r²SCAN+rVV10 predicts that the etch step (*N)SiF3 + HF(g) + HF(g) → *NH + HF(g) + SiF4(g) (HF breaking the last Si-N back bond, with a second HF as the proton's relay; once the site has reacted with 2 HF; the site also has a dative bond to *NH2) on a-Si3N4 surface model with 4.3 NH2 sites and 4.3 NH sites per nm² (target Si starting with three Si–F bonds (1.61, 1.61, 1.63 Å) and two Si–N bonds (1.73, 2.15 Å), 1.73 Å bond severed, in-plane cell area 1.16 nm²) (remark: one patch of a glass that a learned potential made; one site of one small amorphous model; the surface is metastable, as it has a lower form) has a zero-point energy correction to the co-adsorption energy of the two reactant molecules of 0.14 eV.

r²SCAN+rVV10 gives the etch step (*O)2Si(OH)2 + HF(g) + NH3(g) → (*O)SiF(OH)2 + *OH + NH3(g) (HF breaking the Si-O back bond, with NH3 as the proton's relay) on amorphous SiO2 with 4.1 OH per nm² (at a site where one Si atom starts bonded to O at 1.60, O at 1.63, O at 1.64, O at 1.64 Å, 1.45 nm² cell) (remark: a proton is already shared or passed in the adsorbed state; one patch of a glass that a learned potential made; one site of one small amorphous model; the surface is metastable, as it has a lower form) a zero-point correction to the co-adsorption energy of both molecules before reaction of 0.16 eV.